DFT results

With r2SCAN with HSE06 band edges + a polaron self-interaction correction, we obtain for the point defect C_Si in β-Si₃N₄ (remark: the host's gap may be too narrow) a (+1/0) level relative to the valence band maximum of 0.40 eV and a (+1/0) level's depth below the conduction band minimum of 5.37 eV.
Calculations on interstitial Ti in monoclinic HfO2 [P21/c] (net spin 0 μB at charge 0 and 1 μB at charge -1) with DD-r2SCAN (remark: the spin is unsure) yield a (0/-1) level relative to the valence band maximum of 5.62 eV and a (0/-1) level's depth below the conduction band minimum of 0.96 eV.
Calculations on the point defect Au_Si in 4H-SiC [#186] (lattice site of multiplicity 2 and Wyckoff letter b, bonded to 4 C, bond lengths averaging 1.89 Å) with DD-RSH-CAM (remark: spin-orbit coupling matters here, and is left out; less sure for a partly filled d or f shell) yield a (-2/-3) level relative to the valence band maximum of 2.77 eV and a (-2/-3) level's depth below the conduction band minimum of 0.57 eV.
Calculations on the V_Zn–V_O complex in InGaZnO₄ [#10] (cation-ordered cell, O site with 2 Ga + 2 Zn neighbours and average bond length 1.99 Å, M = 1 μB at charge +1, M = 0 μB at charge 0) with HISS (remark: one charge is never the lowest (negative U); this method missed its lab check) yield a (+1/0) level relative to the valence band maximum of 1.10 eV and a (+1/0) level's depth below the conduction band minimum of 2.94 eV.
Calculations on substitutional Te on the Ga site in freestanding GaTe monolayer with dielectric-dependent range-separated hybrid r2SCAN (remark: such values missed their lab check) yield a (+1/0) level relative to the valence band maximum of 0.71 eV, a (+1/0) level's depth below the conduction band minimum of 2.13 eV, an ε(+1/0) − E_vac of -5.38 eV, a (0/-1) level relative to the valence band maximum of 1.46 eV, a (0/-1) level's depth below the conduction band minimum of 1.38 eV and an ε(0/-1) − E_vac of -4.63 eV.
Calculations on the Hᵢ–Au_Si complex in diamond cubic Si [#227] (total spin moment of 2 μB in the 0 charge state and 1 μB in the -1 charge state) with HSE06 (remark: the spin is unsure) yield a (0/-1) level relative to the valence band maximum of 0.63 eV and a (0/-1) level's depth below the conduction band minimum of 0.51 eV.
Calculations on the point defect Li_Ga in beta-Ga₂O₃ [#12] (Ga site, CN = 4 (O), d_avg = 1.84 Å, M = 3 μB (q = +1), 2 μB (q = 0), metastable at q = 0) with HISS (remark: the spin is unsure; this method missed its lab check) yield a (+1/0) level relative to the valence band maximum of 1.77 eV and a (+1/0) level's depth below the conduction band minimum of 3.62 eV.
With rev-vdW-DF2, we obtain for (CN)_Se in free-standing monolayer 2H-WSe₂ (remark: such values missed their lab check) a (+1/0) level relative to the valence band maximum of 0.57 eV, a (+1/0) level's depth below the conduction band minimum of 1.02 eV, an ε(+1/0) − E_vac of -4.74 eV, a (0/-1) level relative to the valence band maximum of 1.52 eV, a (0/-1) level's depth below the conduction band minimum of 0.08 eV and an ε(0/-1) − E_vac of -3.79 eV.
Calculations on the point defect Feᵢ in tetragonal ZrO₂ with r2SCAN with HSE06 band edges (remark: a lower state may be missing; less sure for a partly filled d or f shell; the host's gap may be too narrow) yield a (+1/0) level relative to the valence band maximum of 4.83 eV and a (+1/0) level's depth below the conduction band minimum of 0.88 eV.
Calculations on the point defect Taᵢ in Si₂ON₂ [#36] with HSE06 (remark: a lower state may be missing; spin-orbit coupling matters here, and is left out; less sure for a partly filled d or f shell; the host's gap may be too narrow; this method missed its lab check) yield a (-2/-3) level relative to the valence band maximum of 5.96 eV and a (-2/-3) level's depth below the conduction band minimum of 0.63 eV.
Calculations on Ta on Mo's site in free-standing monolayer MoS2 (2H) under 4% biaxial tension with HSE06 (remark: such values missed their lab check) yield a (0/-1) level relative to the valence band maximum of 0.53 eV, a (0/-1) level's depth below the conduction band minimum of 0.75 eV and an ε(0/-1) − E_vac of -5.62 eV.
With G0W0@r2SCAN + r2SCAN relaxation energies, we obtain for As on Al's site in YAG (Y3Al5O12) [Ia-3d] (on the 16a site with 6 O neighbours at a mean 1.92 Å) (remark: the host's gap may be too narrow; not converged with the cell's size; not checked against measurements) a (+2/0) level relative to the valence band maximum of 4.09 eV.